DFT results

## CdMgO4Zn2 in #156, P3m1 ordered phase, 40% dissimilar pairs
TPSS results
calculated band gap: 0.47 eV